HfMnO4 (P2/c) by HSE06 (remark: not the ground state) => ΔH_f -2.57 eV atom⁻¹
trigonal Zn3CdS3Se (P3m1), neutral zinc on the cadmium site (ZnCd) (next to 1 S and 3 Se), relative to the pure elements, supercell of 48 atoms by OFR2 (remark: doubtful: it includes the strain energy of another functional's geometry) => formation energy -0.38 eV
monoclinic Ga3RhIr2Fe3Ti2Hf (Cm) by HISS => calculated E_gap 1.47 eV
orthorhombic Mo6Nb5Ta (Immm) by HSE06 (remark: doubtful: it includes the strain energy of another functional's geometry) => ΔH_f -0.15 eV atom⁻¹